Computed values

Compound & Space group & System & Functional & Remark & Result \\
\hline
YAl$_2$ThO$_5$N & Pmc2$_1$ & - & DFT (r2SCAN) & - & energy of formation -3.29 eV per atom \\
CoTe2 & Pbca & (001) surface & r²SCAN+rVV10 & - & work function 4.61 eV \\
yttrium dititanate & C2/m & - & hybrid DFT (HSE06) & - & computed least direct gap 5.74 eV \\
Mn$_4$O$_5$(OH)$_3$ & Cm & - & r²SCANh & - & energy of formation -1.73 eV per atom \\
rubidium auride oxide & Pnma & (102) slab & DFT (r2SCAN) & may be polar & surface energy 0.25 J/m² \\
PbAuInO5 & Pna21 & - & r²SCAN+rVV10 & - & energy of formation -1.01 eV per atom \\
NiW2O6 & P21/c & - & hybrid DFT (HSE06) & - & computed least direct gap 1.98 eV; density 8.90 g/cm³ \\
ordered Rb$_{0.5}$Li$_{0.5}$NO$_3$ & Pc & - & DFT (r2SCAN) & - & density 2.52 g/cm³; energy above competing phases 22 meV/atom; cohesive energy 3.91 eV/atom \\
K$_2$Hg$_2$O$_2$(O$_2$) & Cmmm & - & DFT (r2SCAN) & - & electronic permittivity by r2SCAN 4.53 \\
TaNbOs8 & C2 & - & DFT (r2SCAN) & - & energy above competing phases 94 meV/atom; cohesive energy 7.91 eV/atom; states at Fermi level 0.67 per eV per atom \\
NiBSb$_2$ & P$\bar{4}$m2 & - & r²SCAN+rVV10 & - & volume 18.1 Å³ per atom \\
Mo$_5$NiP$_2$ & P4$_2$ & - & r²SCAN+rVV10 & - & volume 13.8 Å³ per atom \\